Calculations on the Lu_Sc defect in Sc2TiB6 (No. 162) (1 out of 12) with r²SCAN+SOC yield an average DOS within approximately ±0.4 eV of the Fermi level of 0.255 states/eV per atom.